{"formula": "MoF6 on defective single-layer MoS2 (unsupported), with 1 in 16 S sites of the top S layer vacant", "case": "intact molecule, surface coverage 0.72 nm^-2", "xc": "r²SCAN+rVV10", "remark": "the gap nearly closes, so it's sensitive to the cell and method", "shortest nonbonded F···Mo distance between adsorbate F and surface Mo [Å]": 3.57, "largest Δd(Mo-F) on adsorption [Å]": 0.019}